Simulation summary

W3GeSi5 in Cm, +4.5% shear strain between [001] and [010] | rSCAN (remark: doubtful) | density of states within about 0.2 eV of the Fermi level: 0.086 states/eV per atom
CdSn3O4 in Amm2, on the lattice of Sn3ZnO4 | PBE+D3(BJ) | density of states within about 0.2 eV of the Fermi level: 0.054 states/eV per atom
Heusler Co2MnSi in Fm-3m | PBEsol | density of states within about 0.2 eV of the Fermi level: 0.313 states/eV per atom | mean Fermi velocity: 4.995 10⁵ m/s | spin polarisation near the Fermi level: 98.18 % | largest spin moment on one atom: 2.853 μB; vs lab value: ordered moment = 3.57 μB (Heusler, for Mn)
HfCo2 in Fd-3m, at 9 GPa | LDA | density of states within about 0.2 eV of the Fermi level: 1.195 states/eV per atom
L12 PtFe3 | PBEsol | density of states within about 0.2 eV of the Fermi level: 1.089 states/eV per atom | mean Fermi velocity: 2.927 10⁵ m/s | spin polarisation near the Fermi level: -59.42 % | largest spin moment on one atom: 2.663 μB; vs lab value: ordered moment = 2.7 μB (ordered fcc, for Fe)
Pd2SrGe2 in I4/mmm | PBE | density of states within about 0.2 eV of the Fermi level: 0.561 states/eV per atom
ε-titanium dihydride, -1% biaxial strain in the (110) plane | PBEsol | density of states within about 0.2 eV of the Fermi level: 0.337 states/eV per atom | mean Fermi velocity: 2.615 10⁵ m/s | energy relative to the unstrained cell: 0.414 meV/atom | mean in-plane stress, positive in tension: -1.107 GPa
NbMnAs2 in P-3m1, -2% biaxial strain in the (0001) plane | PBE (remark: doubtful: it relaxed to a cell whose proportions differ from the given one's by over 8%) | density of states within about 0.2 eV of the Fermi level: 0.724 states/eV per atom | mean Fermi velocity: 3.177 10⁵ m/s | spin polarisation near the Fermi level: -35.70 % | largest spin moment on one atom: 3.407 μB | energy relative to the unstrained cell: 5.538 meV/atom | mean in-plane stress, positive in tension: -2.176 GPa
NiCuAg2 in P4/mmm, at 16 GPa | AM05 | density of states within about 0.2 eV of the Fermi level: 0.516 states/eV per atom
CuAl in P-1 | PBE | density of states within about 0.2 eV of the Fermi level: 0.218 states/eV per atom
HfMo4CN4 in Imm2 | optB88-vdW | density of states within about 0.2 eV of the Fermi level: 0.504 states/eV per atom
CoRhRuTa in Pmmm | PBEsol | density of states within about 0.2 eV of the Fermi level: 0.895 states/eV per atom | mean Fermi velocity: 3.839 10⁵ m/s | shear modulus (Hill average): 149.1 GPa | Young's modulus (Hill average): 381.6 GPa | Poisson's ratio (Hill average): 0.280 | longitudinal speed of sound in a polycrystal: 5.964 km/s
Ag2CuAl in P3m1, at 5 GPa | PBE | density of states within about 0.2 eV of the Fermi level: 0.203 states/eV per atom
Li2PbSbBi in P4mm | LDA (VWN) | density of states within about 0.2 eV of the Fermi level: 0.436 states/eV per atom
CrVNd2O6 in P4/mmm | PBE | density of states within about 0.2 eV of the Fermi level: 1.530 states/eV per atom | spin polarisation near the Fermi level: 81.06 % | largest spin moment on one atom: 3.161 μB
Sn5Si3 in P3m1, +0.75% biaxial strain in the (0001) plane | PW91 | density of states within about 0.2 eV of the Fermi level: 0.120 states/eV per atom | energy relative to the unstrained cell: 0.745 meV/atom | mean in-plane stress, positive in tension: 0.632 GPa
In2TeP in Imma, at 8 GPa | LDA (VWN) | density of states within about 0.2 eV of the Fermi level: 0.176 states/eV per atom
SiGe in P63/mmc | SCAN | density of states within about 0.2 eV of the Fermi level: 0.346 states/eV per atom | mean Fermi velocity: 11.63 10⁵ m/s
Sr2TiRuO6 in I4/m, +1.6% biaxial strain in the (001) plane, other dimensions held | PBEsol (remark: doubtful: the run may have ended in a false, metastable or unconverged electronic or spin state) | density of states within about 0.2 eV of the Fermi level: 0.570 states/eV per atom | largest spin moment on one atom: 0.001 μB
Mg7K in P-6m2 | LDA | density of states within about 0.2 eV of the Fermi level: 0.474 states/eV per atom
MoMnCN in P-6m2 | PBEsol | density of states within about 0.2 eV of the Fermi level: 0.738 states/eV per atom | spin polarisation near the Fermi level: 34.90 % | largest spin moment on one atom: 1.725 μB
MoVSi2 in Pmmm | PBE | density of states within about 0.2 eV of the Fermi level: 0.720 states/eV per atom | mean Fermi velocity: 4.860 10⁵ m/s | shear modulus (Hill average): 81.12 GPa | Young's modulus (Hill average): 212.7 GPa | Poisson's ratio (Hill average): 0.311 | longitudinal speed of sound in a polycrystal: 6.942 km/s
Si2GeSn in P3m1, +1.6% biaxial strain in the (11-20) plane | RPBE | density of states within about 0.2 eV of the Fermi level: 0.197 states/eV per atom
VTiPb2O6 in P4/mmm | LDA | density of states within about 0.2 eV of the Fermi level: 0.260 states/eV per atom | spin polarisation near the Fermi level: 48.28 % | largest spin moment on one atom: 0.649 μB